Simulation summary

With HSE06 hybrid DFT, we obtain for substitutional Rh on the In site in ordered In0.25Al0.75P (space group No. 215) (ordered alloy) a d_min(Rh–P), q = -1 of 2.36 angstrom, a Rh displacement from the ideal lattice site, charge state -1 of 0.01 angstrom, a d_min(Rh–P), q = -2 of 2.34 angstrom and a Rh displacement from the ideal lattice site, charge state -2 of 0.16 angstrom.